DFT results

[RPBE//rev-vdW-DF2] reaction Mo((CH3)3CN)* + O* → Mo(CH3C(CH2)(CH3)N)* + OH* on Mo(111): activation barrier from reactants adsorbed at infinite separation = 1.07 eV
[optB88-vdW//rev-vdW-DF2] reaction Ir(C2H4)2(acac)* + O* → Ir(C2H4)2* + CH3C(O)2CHC(CH3)O* on Ir(211), acac: acetylacetonate (remark: the same calculation in rev-vdW-DF2 missed its lab check; only an estimate, as no saddle converged): activation barrier from reactants adsorbed at infinite separation = 2.26 eV
[rev-vdW-DF2] reaction Ru(EtCp)* + O* → Ru(cyclo[C(CH2CH3)CCHCHCH])* + OH* on Ru(10-15) (remark: this method missed its lab check; the barrier may be far too high, as the path may not begin at the reactant's lowest pose): activation barrier from reactants adsorbed at infinite separation = 1.58 eV
[optB88-vdW//rev-vdW-DF2] surface reaction HF_ads + O_ads → OH_ads + F_ads on Rh(111) (remark: the same calculation in rev-vdW-DF2 missed its lab check; a lower minimum lies just before the saddle): activation barrier from reactants adsorbed at infinite separation = 0.05 eV